DFT results

compound; case; theory; remark; result
α-Al₂O₃(0001), initially bare, with O replaced by 2 F at 10.2 per nm²; recoil ejection of AlF from the surface, outward-normal kick to the whole AlF group incl. shared ligands, 1 Al-O, 3 Al-F and 1 F-Al bonds to the surface, Al 2.74 Å below the highest atom, 1.37 nm² cell, 0 K, one trajectory, 19.17 eV recoil, departing fragment = kicked atoms plus ligands that stayed on them, minus any that broke away; r2SCAN molecular dynamics; -; "kinetic energy of the leaving fragment in the normal direction, t = 6.04 fs 17.18 eV; kinetic energy of the leaving fragment in the normal direction, t = 12.22 fs 14.37 eV; kinetic energy of the leaving fragment in the normal direction, t = 18.79 fs 11.14 eV; kinetic energy of the leaving fragment in the normal direction, t = 26.94 fs 7.74 eV; kinetic energy of the leaving fragment in the normal direction, t = 37.43 fs 4.21 eV; kinetic energy of the leaving fragment in the normal direction, t = 51.76 fs 1.60 eV"
rearranged form of amorphous HfO2 with F, then modified (O replaced by 2 F: 1.7 per nm²); recoil ejection of HfF from the surface, HfF given 18.64 eV along the outward surface normal as one unit, bound by 5 Hf-O and 2 Hf-F bonds, Hf 3.35 Å beneath the top atom, 1.19 nm² cell, T = 0 K, one MD run, leaving fragment counted as the kicked atoms and any ligands that stayed on them, without those that detached; r2SCAN molecular dynamics; "may be off, as the trajectory didn't conserve energy well; a learned potential made the glass"; "kinetic energy of the leaving fragment in the normal direction, t = 13.77 fs 16.45 eV; kinetic energy of the leaving fragment in the normal direction, t = 25.37 fs 13.54 eV; kinetic energy of the leaving fragment in the normal direction, t = 39.99 fs 10.32 eV; kinetic energy of the leaving fragment in the normal direction, t = 57.12 fs 8.04 eV; kinetic energy of the leaving fragment in the normal direction, t = 76.79 fs 7.29 eV; kinetic energy of the leaving fragment in the normal direction, t = 96.63 fs 5.05 eV"
initially clean Al(111) surface with Cl at a coverage of 3.6 × 10¹⁴ cm⁻²; recoil ejection of AlCl from the surface, kick along the outward normal to the group fragment of 1 Al and 1 Cl as a whole, which has 2 Al-Al and 2 Al-Cl bonds to the surface and whose Al lies 1.65 Å below the highest atom, 0.83 nm² cell at 0 K, one trajectory after a recoil of 2.249 eV, the departing fragment being the kicked atoms with any ligands that hung on them, less any that have broken away; r2SCAN molecular dynamics; -; "kinetic energy of the leaving fragment in the normal direction, t = 21.87 fs 1.76 eV; kinetic energy of the leaving fragment in the normal direction, t = 44.15 fs 0.92 eV; kinetic energy of the leaving fragment in the normal direction, t = 102.58 fs 0.03 eV; kinetic energy of the leaving fragment in the normal direction, t = 231.14 fs 0.21 eV"
hydroxylated anatase TiO2(001), with 4.7 terminal OH per nm²; recoil ejection of Ti(OH) from the surface, E_recoil = 16.73 eV applied to Ti(OH) as a whole along the outward surface normal, 4 Ti-O surface bonds, Ti 2.25 Å below the topmost atom, 1.28 nm² cell, 0 K, single trajectory, desorbing fragment = kicked atoms and any ligands dragged along, minus those lost; r2SCAN molecular dynamics; -; "kinetic energy of the leaving fragment in the normal direction, t = 89.22 fs 2.22 eV; kinetic energy of the leaving fragment in the normal direction, t = 107.56 fs 2.75 eV; kinetic energy of the leaving fragment in the normal direction, t = 124.94 fs 2.11 eV"